DFT results

With PBEsol, we obtain for CaMg3Au4 in P4/mmm (remark: without LO-TO splitting) a highest zone-center phonon of 265 cm-1.

Calculations on MgZnPbSnTe4 in P2/m with PBEsol yield a volume of 28.2 Å³/atom.

Calculations on monoclinic ordered Cs₁.₅Rb₀.₅CuP in Pm, #6 with HSE06 yield a calculated smallest direct gap of 1.684 eV.

Calculations on tetragonal sodium mercury telluride (Na₂HgTe₂) in I4/mmm, #139 with LDA yield an electron effective mass of 0.23 m_e.

With r2SCAN+D3(BJ)-ATM, we obtain for SrLaAsS in R3m (+5.4% shear strain between [11-20] and [0001]) a lowest optical phonon at the zone centre (negative if imaginary) of 90.05 cm⁻¹.

With r²SCAN, we obtain for wurtzite zinc sulfide (+3% [0001]/[112̄0] shear strain) a calculated smallest direct gap of 2.751 eV. When unstrained ZnS (2H, P63mc) is measured, the band gap is 3.91 eV (2 K, gap at Gamma).

With r2SCAN+D3(BJ), we obtain for monoclinic PoTe₃Cl₄ in Cm, #8 a formation energy of -0.50 eV/atom.

Calculations on NiAs-type titanium monosulfide with LDA yield a lowest optical phonon at the zone centre (negative if imaginary) of 263.2 cm⁻¹.